Simulation summary

GaAl$_4$As$_3$Sb$_2$ (#160) was studied in GGA-PBEsol, where its lowest optical phonon at the zone centre (negative if imaginary) equals 38.52 cm⁻¹.
$\mathrm{V_{Te}}^{0}$ (next to 3 Bi, 2 Sb and 1 Sc) in a sheet of Bi$_2$ScSbSe$_2$Te$_4$ (20-atom simulation cell) was studied in GGA-PBE, where its height between the outermost atoms equals 7.249 Å, its mean outward shift of the defect site's first shell of neighbours equals -0.095 Å and its largest shift of a host atom equals 0.296 Å.
A neutral O interstitial in TiTaNbC3 (Pm) (24-atom cell, from the pure elements) was studied in SevenNet-l3i5 (machine-learned potential), where its formation energy equals 2.3 eV.
Within DFT-LDA, TiMoN$_2$ (#187) is found to have a formation energy of -1.5 eV/atom.